Crystal & Space group & Functional & Result \\
\hline
Ca3PbTe4 & Cmmm & r2SCAN+rVV10 shifted to the HSE06 gap & onset of direct absorption at 1 per μm 3.01 eV; computed onset above band gap 0.32 eV; onset of direct absorption at 10 per μm 3.32 eV; direct absorption at 589 nm 0.00 per μm; efficiency of an ideal solar cell 0.5 μm thick by direct absorption 4.5 % \\
NbS2Cl2 & C2/m & r2SCAN with spin–orbit coupling & valence spin splitting 0.00 meV; valence spin splitting coefficient α 0.00 eV Å; conduction spin splitting 0.00 meV; conduction spin splitting coefficient α 0.00 eV Å \\
Mn2Fe & P-62m & r2SCAN & states at the Fermi level 0.36 per eV per atom \\
Ni4PdPt & Pmmm & r2SCAN & magnetisation 0.63 T; spin polarisation at Fermi level -75 % \\
K2IrH2F8 & P21/c & r2SCAN & nearest neighbours (H–F) 0.97 Å; nearest neighbours (Ir–F) 1.92 Å; nearest neighbours (K–F) 2.66 Å \\
ordered LaIn2.5Ga0.5 & Amm2 & r2SCAN & unscreened plasma energy of free electrons 3.61 eV; least unscreened plasma energy over polarisations 2.78 eV; lowest plasmon 12.00 eV; plasmonic quality −ε1/ε2 at 633 nm 0.57; sunlight absorbed by an opaque piece 34 %; daylight through a 10 nm film 21 % \\
Cr2MnFe & F-43m & r2SCAN & unscreened plasma energy of free electrons 2.04 eV; lowest plasmon 15.63 eV; sunlight absorbed by an opaque piece 47 %; daylight through a 10 nm film 16 %; mean interband ε2 from 800 to 2500 nm 26 \\
CsSn & I41/acd & r2SCAN & energy above hull 0.0 meV/atom; cohesive energy 2.39 eV/atom; density 4.44 g/cm³; formation energy with spin-orbit coupling -0.419 eV/atom \\
BaMnO2I & Cmcm & r2SCAN+U+rVV10 & electron effective mass 2.60 m_e \\
Mo12FeSi3 & Pmmm & r2SCAN & states at the Fermi level 0.49 per eV per atom \\
CaFeCuC & P4/nmm & r2SCAN & mean Bader basin volume (Ca) 14.1 Å³; mean Bader basin volume (Fe) 9.7 Å³; mean Bader basin volume (Cu) 20.4 Å³; mean Bader basin volume (C) 13.9 Å³ \\
Tl5CoCl8 & I-4m2 & r2SCAN+U+rVV10 & distance to the next valence band of its spin 0.00 eV \\